First-principles data

[r²SCAN] ordered Al0.5Ga0.5N (space group #123): static dielectric constant = 29.2
[GGA-PBEsol] SrCaPt3O8 (space group R3m): density = 7.900 g/cm³, mean distance to the nearest neighbour = 2.071 Å, lattice constant a = 6.279 Å, lattice constant c = 15.53 Å, mean distance from the Pt site to its 6 nearest neighbours = 2.029 Å
[GGA-PBEsol] ordered W0.75Mo0.25O3 (space group #99), +2% equibiaxial strain in (001), other strain components zero (remark: doubtful): energy relative to the unstrained cell = 17.25 meV/atom
[r²SCAN] ordered Sn0.2Si0.8C (space group #119), +5.4% shear deformation between [100] and [001] (remark: without LO-TO splitting): highest zone-center phonon frequency = 901 cm⁻¹
[LDA] GeO6Sc2Ti (space group #146): formation energy = -3.21 eV per atom
[r²SCAN] CuPt-ordered In0.5Ga0.5Sb, +1.5% equibiaxial strain in (0001), other strain components zero (remark: without LO-TO splitting): highest zone-center phonon frequency = 202 cm⁻¹
[PET-MAD-S 1.6 (machine-learned potential)] NaAg4I5 (sodium silver iodide) (space group #12): lowest optical phonon at the zone centre (negative if imaginary) = 30.85 cm⁻¹
[LDA] CdZnS2 (space group P3m1), -1.2% uniaxial strain along [0001]: calculated smallest direct gap = 1.542 eV